Simulation summary

Task: estimate the r2SCAN result for orthorhombic CaRuIn₄ in Cmcm.
Answer: mean Bader basin volume (Ca) 15.1 Å³, mean Bader basin volume (Ru) 23.1 Å³ and mean Bader basin volume (In) 25.6 Å³

Task: estimate the r2SCAN result for monoclinic TiNi₄Ga in C2/m.
Answer: unscreened plasma energy of free electrons 3.82 eV, least unscreened plasma energy over polarisations 3.43 eV, lowest plasmon 15.16 eV, sunlight absorbed by an opaque piece 41 %, daylight through a 10 nm film 18 % and width of hyperbolic range 0.00 eV

Q: What does r2SCAN+rVV10 give for tetragonal BaScBi in I4/mmm?
A: The magnetisation is 0.11 T and the spin polarisation at Fermi level is 77 %.

Task: estimate the r2SCAN result for Na3Al(BO3)2 in P-3m1.
Answer: mean Bader charge (Na) 0.88 e, mean Bader charge (Al) 2.62 e, mean Bader charge (B) 2.41 e and mean Bader charge (O) -1.68 e

Q: What does r2SCAN give for tetragonal ScMnPt₆ in P4/mmm?
A: The states at the Fermi level is 0.80 per eV per atom.

Q: What does r2SCAN give for Zr8Co2Pt in C2/m?
A: The calculated band gap with spin-orbit coupling is 0.00 eV.

Q: What does r2SCAN + SOC give for triclinic C₁₆H₁₂FNO₂S in P-1?
A: The valence spin splitting is 0.00 meV, the valence spin splitting coefficient α is 0.00 eV Å, the conduction spin splitting is 0.00 meV and the conduction spin splitting coefficient α is 0.00 eV Å.

Q: What does r2SCAN+rVV10 give for RbCeAuS3 in Cmcm?
A: The field gradient Vzz (Rb) is 2.30 ×10²¹ V/m², the field gradient's asymmetry (Rb) is 0.76, the quadrupole coupling size (Rb) is 7.43 MHz, the highest NQR line (Rb) is 4.05 MHz, the field gradient Vzz (Ce) is 8.48 ×10²¹ V/m² and the field gradient's asymmetry (Ce) is 0.14.